First-principles data

W2NiAg [Pmm2], at 4 GPa; MACE-MPA-0 (machine-learned potential); volume per atom: 14.7 A^3/atom